Q: What does PBEsol give for CuPt-ordered GaInSb2 (R3m)?
A: The volume is 31.4 Å³ per atom.

Q: What does PBE give for SnHf3S8 (I-42m)?
A: The electron effective mass is 0.61 electron masses.

Task: estimate the MACE-MPA-0 (machine-learned potential) result for Co6TaGe6 (P6/mmm) (-2% [1-100] uniaxial strain).
Answer: energy relative to the unstrained cell 3.779 meV/atom and uniaxial stress, positive in tension -4.699 GPa

Task: estimate the PBE result for copper diphosphide (P21/c) (+0.75% [010]/[001] shear strain) (remark: doubtful).
Answer: electron effective mass 0.39 electron masses

Task: estimate the EAM (force field) result for B2 AgMg (Pm-3m) (biaxially strained by +1.5% in the (001) plane) (remark: without LO-TO splitting).
Answer: highest zone-center phonon 240 cm⁻¹

Task: estimate the PBEsol result for Mn4Te3Se (R-3m) (-0.75% [0001] uniaxial strain).
Answer: lattice constant a 7.912 Å, lattice constant c 9.572 Å, density 6.543 g/cm³, mean distance to the nearest neighbour 2.786 Å, shortest distance from Te to its first shell of neighbours 2.786 Å and longest distance from Te to its first shell of neighbours 2.786 Å

Q: What does r2SCAN give for niobium monophosphide (P-6m2)?
A: The density of states within about 0.2 eV of the Fermi level is 0.218 states/eV per atom, the mean Fermi velocity is 3.490 10⁵ m/s, the shear modulus (Hill average) is 119.5 GPa, the Young's modulus (Hill average) is 296.9 GPa, the energy relative to the I41md structure is 7.36 meV/atom and the Poisson's ratio (Hill average) is 0.243.

Q: What does PBEsol give for AlScN2 (P-3m1)?
A: The lowest optical phonon at the zone centre (negative if imaginary) is 125.2 cm⁻¹.

Q: What does LDA give for BiAg2AsO6 (R3)?
A: The density is 7.784 g/cm³, the mean distance to the nearest neighbour is 1.971 Å, the lattice constant a is 5.391 Å, the lattice constant c is 15.14 Å and the mean distance from the As site to its 6 nearest neighbours is 1.873 Å.

Q: What does PBE give for AgCo (Cmmm)?
A: The magnetic moment is 0.85 μB per atom.

Q: What does mBJ give for Ta2YLuO8 (P2)?
A: The hole mass (harmonic mean over directions) is 2.268 m_e.

Q: What does r2SCAN give for In2YN3 (C2/c) (biaxially strained by -3% in the (001) plane)?
A: The lattice constant a is 5.573 Å, the lattice constant b is 9.826 Å, the lattice constant c is 5.878 Å, the density is 7.814 g/cm³, the mean distance to the nearest neighbour is 2.294 Å and the shortest distance from Y to its first shell of neighbours is 2.339 Å.

Q: What does RPBE give for Al3Sc2BN6 (P3m1) (remark: doubtful: it includes the strain energy of another functional's geometry)?
A: The formation energy is -1.18 eV per atom.

Task: estimate the PBEsol result for AgCu4In (P-6m2).
Answer: density of states within about 0.2 eV of the Fermi level 0.314 states/eV per atom

Task: estimate the r2SCAN result for ZnCdTe2 (Pmn21) (biaxially strained by +2% in the (001) plane).
Answer: theoretical smallest direct gap 1.326 eV

Q: What does HSE06@PBE give for Zn2AsI (R3m) (biaxially strained by +1% in the (0001) plane)?
A: The theoretical smallest direct gap is 1.175 eV.